{"formula": "Ba2IrO4 (001) surface", "sg": "I4/mmm, No. 139", "case": "19.6 Å thick layer", "xc": "optB88-vdW", "work function Φ [eV]": 2.1}